Computed values

Compound; Symmetry; System; experiment; Theory; Remark; Result
NaH; Fm-3m; (001) surface, 16.8 Å film; -; r²SCAN; -; calculated E_gap 3.85 eV
Mn2V2O7; C2/m; N substituting for O (4-fold site), 1 in 21; -; r²SCAN; -; calculated energy gap between occupied and unoccupied states 0.000 eV
cubic CaTiO3; Pm-3m, cubic; -; CaTiO3 (perovskite, Pnma): shear modulus 104 GPa (isotropic aggregate value), Poisson's ratio 0.25; PBEsol; -; "VRH shear modulus G 110.9 GPa; E_Hill 278.6 GPa; single-crystal elastic constant C11 367.2 GPa; single-crystal elastic constant C12 101.7 GPa; single-crystal elastic constant C44 98.33 GPa; Hill-averaged Poisson ratio 0.256"
Fe6 Ge4 Li1; R-3m, rhombohedral; -; -; PBEsol; doubtful; magnetic moment 0.98 μB per atom
Hf2ZrC3; P-3m1; (10-10) surface, 11.3 Å film; -; PBEsol; -; "average nearest-neighbor distance ⟨dNN⟩ 2.207 Å; extent of the slab's atomic coordinates along the surface normal 10.00 Å; minimum atomic pair distance r_min 2.118 Å"
RbAsF6; R-3; -; -; HSE03; -; calculated E_gap 7.04 eV
Ge3 N4 O2 Si1; P1, triclinic; -; -; SevenNet-0+D3(BJ) (machine-learned potential); -; "VRH shear modulus G 59.62 GPa; E_Hill 142.3 GPa; highest Γ-point phonon frequency of the simulation cell 937.4 cm⁻¹; E_mix (ref. Ge2N2O and Si2N2O, both Cmc21) 1.983 meV atom⁻¹; Hill-averaged Poisson ratio 0.193; polycrystalline longitudinal sound velocity 6.136 km/s"
SnSSe; Cm; -; -; PBE+D3(BJ); -; "unit-cell edge length a 24.45 Å; b 3.753 Å; c 6.492 Å"